Calculated properties

Calculations on gaseous SiO(OH) (name: hydroxooxosilicon) with binary-encounter-Bethe (BEB) theory on Hartree-Fock orbitals with an ωB97M-V threshold (remark: not checked against measurements) yield a total electron-impact ionization cross section at 100 eV of 5.75 Å², a total electron-impact ionization cross section at 200 eV of 4.81 Å², a total electron-impact ionization cross section at 500 eV of 2.94 Å² and a total electron-impact ionization cross section at 1000 eV of 1.81 Å². Calculations on monoclinic (P21/c) HfO2 with Ce on 6.25% of the cation sites (stress-free, one quasi-random Hf30Ce2O64 cell) with r2SCAN yield a shortest edge of the pseudocubic cell of 5.145 Å, a middle edge of the pseudocubic cell of 5.202 Å and a longest edge of the pseudocubic cell of 5.325 Å. With harmonic transition-state theory on rev-vdW-DF2, we obtain for the reaction ring-C6* → chain-C6* on Si-terminated NbSi2(10-12) (chain-C6: a chain of bare carbon atoms, ring-C6: a ring of bare carbon atoms) (remark: this method missed its lab check on barriers; the surface itself rearranges) a log10 of the forward rate constant in s⁻¹ (200 °C) of 8.6, a log10 of the forward rate constant in s⁻¹ (300 °C) of 9.5, a log10 of the forward rate constant in s⁻¹ (400 °C) of 10.1 and a log10 of the backward rate constant in s⁻¹ (300 °C) of 1.4. With optB88-vdW//rev-vdW-DF2, we obtain for the N2 adsorbate on the Co/Si-terminated CoSi(100) slab with a pre-existing Si adlayer of 15.4 atoms nm⁻² (cell cross-section 1.17 nm^2) (remark: the same calculation in rev-vdW-DF2 missed its lab check on clean surfaces) an adsorption energy (negative if bound) of -0.17 eV. Calculations on SiMe3(OH) adsorbed on amorphous Al2O3 with 7.2 OH per nm² (0.90 intact molecules per nm²) with ωB97M-V//r²SCAN+rVV10 (remark: not checked against measurements; one small patch, and a learned potential made the glass; the surface is metastable, as it has a lower form) yield an adsorption energy (negative if bound) of -1.30 eV. With RPBE on rescaled r²SCAN geometries, we obtain for the bound vacancy–sulfur pair in Pd in Fm-3m (nearest neighbors of S: 8 Pd) (remark: not checked against measurements; run without spin, though r2SCAN would give the crystal moments) a binding energy of interstitial S to the vacancy (positive if they attract, without zero-point energy) of 1.09 eV and a binding energy of interstitial S to the vacancy (positive if they attract, with zero-point energy from r2SCAN) of 1.13 eV. With PBEsol on HSE06 geometries, we obtain for the point defect P_N in beta-Si3N4 (charge -1, spin 1/2, on the N site with 3 Si at a mean 1.74 Å, about C1 symmetry, nucleus: P with 3 Si at 2.08 to 2.18 Å, part of the defect, 2.18 Å from the atom with the most spin) (remark: this charge is never the stable one) a net spin on the atom (in its Voronoi cell) of 0.007 electrons. With r²SCAN+rVV10, we obtain for the reaction Si-C + H2 → Si-H + H-C of one molecule with one Si-C bond in amorphous SiOCN (hydrogen content 11 at.%, cell composition Si40O40N18C10H14) (lowest obtained in a survey of bonds of the same type) (remark: this method missed its lab check on reaction energies; the glass is a bond-switching model) a reaction energy (from the free gas and the empty glass, negative if favourable) of -2.11 eV. With PBEsol, we obtain for the B_La–Va_La center in A-La2O3 (ground-state configuration along the migration path) (remark: a rival form or path lies close; not checked against measurements) a lowest principal value of the elastic dipole (positive if it expands the crystal) (charge -3, Fermi level at the valence band top) of 2.1 eV, a middle principal value of the elastic dipole (positive if it expands the crystal) (charge -3, Fermi level at the valence band top) of 9.2 eV and a highest principal value of the elastic dipole (positive if it expands the crystal) (charge -3, Fermi level at the valence band top) of 14.4 eV. Calculations on an H atom (neighbours Zn at 2.04 Å (which has 5 O), Ga at 2.14 Å (5 O); nearest O at 2.18 and 2.36 Å) with the most spin in its sphere at interstitial H (charge 0; as H on metal; nearest metals Zn at 2.0 Å, Ga at 2.1 Å, Ga at 2.6 Å, Ga at 2.9 Å and Ga at 3.2 Å) in amorphous mixed oxide of indium, gallium and zinc in the atomic proportions 1:4:1 with r2SCAN (remark: a learned potential made the glass; this form is never the stable one in HSE06) yield an isotropic ¹H hyperfine coupling of 1142 MHz, a principal ¹H hyperfine value (smallest in size) of 1138 MHz, a principal ¹H hyperfine value (middle in size) of 1144 MHz and a principal ¹H hyperfine value (largest in size) of 1145 MHz. Calculations on the formation of [Fe(C3H11N2)(OH)(H2O)4]³⁺ from [Fe(H2O)6]³⁺ and C3H10N2 in water with loss of H2O (ligand, in any protonation state: 1,3-diaminopropane) with ωB97M-V/C-PCM//B3LYP-D4 with no outer waters (remark: the same calculation in ωB97M-V/SMD missed its lab check) yield a log10 of the binding constant at 25 °C of 25.6. With r²SCAN + harmonic transition-state theory, we obtain for interstitial F diffusion in Al3Ti in I4/mmm (fastest direction, in the (001) plane, at 1 bar F2, assuming a dilute solution and no compound formation) (remark: not checked against measurements; beyond the dilute limit, so only a formal value) a log10 of the permeability in atoms/(m s) (100 °C) of 34.7, a log10 of the permeability in atoms/(m s) (400 °C) of 27.2 and a log10 of the permeability in atoms/(m s) (800 °C) of 23.8. With r²SCAN-D4//ωB97X-D3(BJ), we obtain for electron-attachment-induced OH loss from gas-phase GeH(OH)3 giving GeH(OH)2⁻ (remark: not checked against measurements) a thermochemical threshold energy at 0 K of 2.50 eV. Calculations on an O atom (bonded to 3 In and 1 Ga; to 2 In and 1 Ga without the defect; 3.21 Å from the defect) at an O vacancy (charge 0; the missing O was bonded to 1 In, 1 Ga and 1 Zn; nearest metals Zn at 1.5 Å, Ga at 1.7 Å, In at 2.7 Å, Zn at 3.2 Å and Zn at 3.4 Å) in amorphous mixed oxide of indium, gallium and zinc in the atomic proportions 5:1:6 with r2SCAN (remark: such values missed their lab check; a learned potential made the glass; it may ionize in a larger cell) yield a quadrupole coupling C_Q of ¹⁷O of -3.67 MHz and a field-gradient asymmetry η of 0.56. Calculations on a free-standing (110) film of 2 cation layers cut from tetragonal (P42/nmc) ZrO2 (indexed on a 3.6 × 3.6 × 5.2 Å cell, with 2 × (O replaced by 2 F) on each face per 26 Å² cell) with r²SCAN on r²SCAN+rVV10 geometries (remark: not checked against measurements; the film left that phase as it relaxed, and what it became depends on the search) yield an excess energy per surface area (mean of both faces, relative to the crystal and free HF and H2O at 0 K) of -1.595 J/m², an energy relative to the bulk monoclinic (P21/c) phase and free HF and H2O at 0 K of -1236.8 meV per cation and a magnitude of the difference between its faces' vacuum levels of 0.00 eV. With r2SCAN, we obtain for an O atom (bonded to 1 In and 2 Ga; 2.89 Å from the defect) at an O vacancy (charge 0; the missing O was bonded to 1 In, 1 Ga and 2 Zn; nearest metals Ga at 1.7 Å, Zn at 1.8 Å, Zn at 1.9 Å, In at 2.6 Å and Ga at 3.3 Å) in amorphous mixed oxide of indium, gallium and zinc in the atomic proportions 3:1:2 (remark: such values missed their lab check; a learned potential made the glass) a quadrupole coupling C_Q of ¹⁷O of 5.95 MHz and a field-gradient asymmetry η of 0.45.